Simulation summary

[r2SCAN] a-GaZnO (Ga:Zn = 2:1), Ga atom (bonded to 4 O; 2.77 Å from the defect) at interstitial H (charge +1; as a hydroxyl; nearest metals Ga at 2.4 Å, Zn at 2.5 Å, Zn at 2.6 Å, Ga at 2.8 Å and Ga at 3.1 Å) (remark: not checked against measurements; a learned potential made the glass; without the cell's charged background, about 0.2 eV higher per unit of positive charge; with the core hole its sign may differ): initial-state ΔBE(Ga 1s) vs. the Ga mean in the defect-free film = 0.48 eV, initial-state Ga 1s core-level shift (CLS) from the same atom's binding energy in the pristine structure = 0.06 eV
[r2SCAN] amorphous InGaZnO_x (In/Ga/Zn molar ratio 2/3/1), Ga atom (bonded to 4 O; 3.51 Å from the defect) at interstitial H (charge -1; as a hydroxyl; nearest metals Zn at 2.3 Å, Zn at 2.4 Å, Ga at 2.5 Å, Ga at 2.6 Å and Zn at 2.7 Å) (remark: not checked against measurements; a learned potential made the glass; metals trap two of the electrons, and in HSE06 such forms are almost never as stable as charge +1; without the cell's charged background, about 0.2 eV higher per unit of positive charge; with the core hole its sign may differ): initial-state ΔBE(Ga 1s) vs. the Ga mean in the defect-free film = -0.17 eV, initial-state Ga 1s core-level shift (CLS) from the same atom's binding energy in the pristine structure = -0.02 eV
[r2SCAN] amorphous Ga-Zn oxide (Ga:Zn = 1:1), Ga atom (bonded to 4 O; 3.52 Å from the defect) at an O vacancy holding one H (charge -1; as H on metal; the missing O was bonded to 2 Ga and 1 Zn; nearest metals Ga at 1.8 Å, Ga at 1.8 Å, Zn at 2.4 Å, Zn at 3.0 Å and Zn at 3.3 Å) (remark: not checked against measurements; a learned potential made the glass; metals trap two of the electrons; without the cell's charged background, about 0.2 eV higher per unit of positive charge; with the core hole its sign may differ): initial-state ΔBE(Ga 1s) vs. the Ga mean in the defect-free film = -0.34 eV, initial-state Ga 1s core-level shift (CLS) from the same atom's binding energy in the pristine structure = -0.05 eV
[r2SCAN] amorphous InGaZnO_x (In/Ga/Zn molar ratio 3/2/1), Ga atom (bonded to 5 O; 4.00 Å from the defect) at interstitial H (charge -1; as a hydroxyl; nearest metals Ga at 2.4 Å, In at 2.5 Å, In at 2.8 Å, In at 3.0 Å and In at 3.6 Å) (remark: not checked against measurements; a learned potential made the glass; it may ionize in a larger cell; metals trap two of the electrons, and in HSE06 such forms are almost never as stable as charge +1; without the cell's charged background, about 0.2 eV higher per unit of positive charge; with the core hole its sign may differ): initial-state ΔBE(Ga 1s) vs. the Ga mean in the defect-free film = -0.26 eV, initial-state Ga 1s core-level shift (CLS) from the same atom's binding energy in the pristine structure = -0.36 eV
[r2SCAN] a-GaZnO (Ga:Zn = 1:5), Ga atom (bonded to 4 O; 3.45 Å from the defect) at interstitial H (charge -1; as a hydroxyl; nearest metals Zn at 2.2 Å, Zn at 2.3 Å, Zn at 2.3 Å, Zn at 2.4 Å and Zn at 2.5 Å) (remark: not checked against measurements; a learned potential made the glass; it may ionize in a larger cell; metals trap two of the electrons, and in HSE06 such forms are almost never as stable as charge +1; without the cell's charged background, about 0.2 eV higher per unit of positive charge; with the core hole its sign may differ): initial-state ΔBE(Ga 1s) vs. the Ga mean in the defect-free film = -0.23 eV, initial-state Ga 1s core-level shift (CLS) from the same atom's binding energy in the pristine structure = -0.12 eV
[r2SCAN] amorphous InGaZnO_x (In/Ga/Zn molar ratio 2/1/2), Ga atom (bonded to 4 O; 3.56 Å from the defect) at an O vacancy holding one H (charge +1; as H on metal; the missing O was bonded to 1 In, 1 Ga and 1 Zn; nearest metals Ga at 1.9 Å, Zn at 2.2 Å, Zn at 2.7 Å, In at 3.0 Å and Ga at 3.7 Å) (remark: not checked against measurements; a learned potential made the glass; without the cell's charged background, about 0.2 eV higher per unit of positive charge; with the core hole its sign may differ): initial-state ΔBE(Ga 1s) vs. the Ga mean in the defect-free film = 0.10 eV, initial-state Ga 1s core-level shift (CLS) from the same atom's binding energy in the pristine structure = 0.01 eV
[r2SCAN] a-GaZnO (Ga:Zn = 5:1), Ga atom (bonded to 5 O; 3.76 Å from the defect) at an O vacancy (charge +2; the missing O was bonded to 2 Ga and 1 Zn; nearest metals Ga at 1.6 Å, Ga at 2.4 Å, Zn at 2.8 Å, Ga at 3.4 Å and Ga at 3.6 Å) (remark: not checked against measurements; a learned potential made the glass; without the cell's charged background, about 0.2 eV higher per unit of positive charge; with the core hole its sign may differ): initial-state ΔBE(Ga 1s) vs. the Ga mean in the defect-free film = 0.04 eV, initial-state Ga 1s core-level shift (CLS) from the same atom's binding energy in the pristine structure = 0.25 eV
[r2SCAN] amorphous In-Ga oxide (In:Ga = 1:2), Ga atom (with a share of the trapped electrons; neighbours O at 1.87, 1.97 and 2.11 Å; nearest metal In at 2.64 Å; 1.78 Å from the defect) at an O vacancy (charge 0; the missing O was bonded to 2 In and 1 Ga; nearest metals In at 1.6 Å, Ga at 1.8 Å, In at 2.7 Å, Ga at 3.0 Å and Ga at 3.3 Å) (remark: not checked against measurements; a learned potential made the glass; with the core hole its sign may differ): initial-state ΔBE(Ga 1s) vs. the Ga mean in the defect-free film = 0.41 eV, initial-state Ga 1s core-level shift (CLS) from the same atom's binding energy in the pristine structure = 0.10 eV
[r2SCAN] amorphous InGaZnO_x (In/Ga/Zn molar ratio 2/1/1), Ga atom (bonded to 5 O; 3.94 Å from the defect) at an O vacancy (charge 0; the missing O was bonded to 2 In, 1 Ga and 1 Zn; nearest metals Ga at 2.2 Å, Zn at 2.2 Å, In at 2.3 Å, In at 2.6 Å and In at 3.0 Å) (remark: not checked against measurements; a learned potential made the glass; includes a lasting rearrangement of the glass; with the core hole its sign may differ): initial-state ΔBE(Ga 1s) vs. the Ga mean in the defect-free film = 0.31 eV, initial-state Ga 1s core-level shift (CLS) from the same atom's binding energy in the pristine structure = 0.44 eV
[r2SCAN] a-InGaO (In:Ga = 1:5), Ga atom (bonded to 5 O; 2.59 Å from the defect) at interstitial H (charge -1; as a hydroxyl; nearest metals Ga at 2.5 Å, Ga at 2.5 Å, Ga at 2.6 Å, Ga at 2.6 Å and Ga at 3.0 Å) (remark: not checked against measurements; a learned potential made the glass; metals trap two of the electrons, and in HSE06 such forms are almost never as stable as charge +1; without the cell's charged background, about 0.2 eV higher per unit of positive charge; with the core hole its sign may differ): initial-state ΔBE(Ga 1s) vs. the Ga mean in the defect-free film = -0.16 eV, initial-state Ga 1s core-level shift (CLS) from the same atom's binding energy in the pristine structure = 0.21 eV
[r2SCAN] a-InGaZnO4, Ga atom (bonded to 4 O; 3.45 Å from the defect) at an O vacancy holding one H (charge -1; as H on metal; the missing O was bonded to 2 Ga and 1 Zn; nearest metals Ga at 1.5 Å, Ga at 1.5 Å, Zn at 2.0 Å, Zn at 3.8 Å and In at 3.8 Å) (remark: not checked against measurements; a learned potential made the glass; metals trap two of the electrons, and in HSE06 such forms are almost never as stable as charge +1; without the cell's charged background, about 0.2 eV higher per unit of positive charge; with the core hole its sign may differ): initial-state ΔBE(Ga 1s) vs. the Ga mean in the defect-free film = 0.14 eV, initial-state Ga 1s core-level shift (CLS) from the same atom's binding energy in the pristine structure = -0.05 eV
[r2SCAN] a-Ga2O3, Ga atom (bonded to 5 O; to 4 O without the defect; 3.78 Å from the defect) at an O vacancy holding two H (charge 0; as two H on metals; the missing O was bonded to 3 Ga; nearest metals Ga at 1.6 Å, Ga at 2.0 Å, Ga at 2.1 Å, Ga at 3.0 Å and Ga at 3.6 Å) (remark: not checked against measurements; a learned potential made the glass; with the core hole its sign may differ): initial-state ΔBE(Ga 1s) vs. the Ga mean in the defect-free film = 0.15 eV, initial-state Ga 1s core-level shift (CLS) from the same atom's binding energy in the pristine structure = 0.24 eV
[r2SCAN] amorphous InGaZnO_x (In/Ga/Zn molar ratio 4/1/1), Ga atom (neighbours O at 1.83, 1.84 and 1.91 Å; H at 1.57 Å; nearest metal Ga at 2.98 Å; 1.57 Å from the defect) at an O vacancy with one H 3.5 Å away (charge -1; as H on metal; the missing O was bonded to 2 In and 1 Ga; the metals nearest to the vacant site are In at 1.7 Å, In at 1.8 Å, In at 2.1 Å, In at 3.0 Å and In at 3.6 Å) (remark: not checked against measurements; a learned potential made the glass; it may ionize in a larger cell; metals trap two of the electrons, and in HSE06 such forms are almost never as stable as charge +1; without the cell's charged background, about 0.2 eV higher per unit of positive charge; with the core hole its sign may differ): initial-state ΔBE(Ga 1s) vs. the Ga mean in the defect-free film = -0.02 eV, initial-state Ga 1s core-level shift (CLS) from the same atom's binding energy in the pristine structure = 0.14 eV
[r2SCAN] amorphous InGaZnO_x (In/Ga/Zn molar ratio 1/3/2), Ga atom (bonded to 4 O; 3.90 Å from the defect) at an O vacancy holding two H (charge +2; as one H on metal and a hydroxyl; the missing O was bonded to 1 Ga and 3 Zn; nearest metals Zn at 1.8 Å, Zn at 1.9 Å, Ga at 2.2 Å, Zn at 2.9 Å and Ga at 3.3 Å) (remark: not checked against measurements; a learned potential made the glass; without the cell's charged background, about 0.2 eV higher per unit of positive charge; with the core hole its sign may differ): initial-state ΔBE(Ga 1s) vs. the Ga mean in the defect-free film = -0.19 eV, initial-state Ga 1s core-level shift (CLS) from the same atom's binding energy in the pristine structure = -0.10 eV
[r2SCAN] amorphous InGaZnO_x (In/Ga/Zn molar ratio 1/2/1), Ga atom (bonded to 4 O; 3.94 Å from the defect) at an O vacancy holding one H (charge -1; as H on metal; the missing O was bonded to 1 In, 1 Ga and 1 Zn; nearest metals Ga at 1.8 Å, Zn at 2.1 Å, In at 2.6 Å, Zn at 3.0 Å and Ga at 3.2 Å) (remark: not checked against measurements; a learned potential made the glass; it may ionize in a larger cell; metals trap two of the electrons, and in HSE06 such forms are almost never as stable as charge +1; without the cell's charged background, about 0.2 eV higher per unit of positive charge; with the core hole its sign may differ): initial-state ΔBE(Ga 1s) vs. the Ga mean in the defect-free film = -0.08 eV, initial-state Ga 1s core-level shift (CLS) from the same atom's binding energy in the pristine structure = -0.06 eV
[r2SCAN] a-InGaO (In:Ga = 2:1), Ga atom (neighbours O at 1.84, 1.87, 1.92 and 1.97 Å; H at 1.73 Å; nearest metal In at 3.11 Å; 1.73 Å from the defect) at an O vacancy with one H 4.3 Å away (charge -1; as H on metal; the missing O was bonded to 2 In and 1 Ga; the metals nearest to the vacant site are In at 1.8 Å, In at 2.0 Å, In at 2.2 Å, In at 2.3 Å and In at 3.8 Å) (remark: not checked against measurements; a learned potential made the glass; it may ionize in a larger cell; metals trap two of the electrons, and in HSE06 such forms are almost never as stable as charge +1; without the cell's charged background, about 0.2 eV higher per unit of positive charge; with the core hole its sign may differ): initial-state ΔBE(Ga 1s) vs. the Ga mean in the defect-free film = -0.24 eV, initial-state Ga 1s core-level shift (CLS) from the same atom's binding energy in the pristine structure = 0.11 eV
[r2SCAN] a-GaZnO (Ga:Zn = 1:2), Ga atom (bonded to 4 O; 3.58 Å from the defect) at interstitial H (charge -1; as a hydroxyl; nearest metals Ga at 2.3 Å, Zn at 2.4 Å, Zn at 2.6 Å, Zn at 2.7 Å and Zn at 3.0 Å) (remark: not checked against measurements; a learned potential made the glass; metals trap two of the electrons, and in HSE06 such forms are almost never as stable as charge +1; includes a lasting rearrangement of the glass; without the cell's charged background, about 0.2 eV higher per unit of positive charge; with the core hole its sign may differ): initial-state ΔBE(Ga 1s) vs. the Ga mean in the defect-free film = 0.11 eV, initial-state Ga 1s core-level shift (CLS) from the same atom's binding energy in the pristine structure = 0.20 eV